Computed values

We ran DFT-r2SCAN on wurtzite ZnO alloyed with Na and In at 25% and 25% of the cation sites, respectively (fully relaxed, one Zn24Na12In12O48 SQS, lowest unconstrained polarization switching pathway found for 48 f.u.) (remark: not checked against measurements) and found that its switching barrier is 8.4 meV per formula unit.

We ran DFT-PBEsol on Pca2₁ Hf0.5Zr0.5O2 with 3.12% Al on cation sites and 1.56% H on anion sites (zero stress, one Zr16Hf15AlO63H SQS supercell, coherent switching path through the t-phase) (remark: not checked against measurements) and found that its switching barrier is 51.2 meV per formula unit, its energy of the reversed state relative to the start, with the dopants left in place is 14.0 meV per formula unit and its spontaneous polarization (half the charge switched along c) is 52.4 μC/cm².

When wurtzite GaN alloyed with Li and Si at 12.5% and 25% of the cation sites, respectively (fully relaxed, one Ga30Si12Li6N48 SQS, uniform switching through the layered hexagonal (P6_3/mmc) structure) is calculated with r2SCAN+rVV10 (remark: not checked against measurements), the switching barrier is 414.3 meV per formula unit, the energy of the reversed state relative to the start, with the dopants left in place is 0.4 meV per formula unit and the spontaneous polarization (half the charge switched along c) is 140.2 μC/cm².

When cation-deficient wurtzite ZnO with 6.25% of cation sites vacant to compensate Y on 12.5% of cation sites (fully relaxed, one Zn39Y6O48 SQS, uniform switching through the layered hexagonal (P6_3/mmc) structure) is calculated with r2SCAN+rVV10 (remark: not checked against measurements; includes an atom's hop to another site), the switching barrier is 112.9 meV per formula unit and the energy of the reversed state relative to the start, with the dopants left in place is 31.6 meV per formula unit.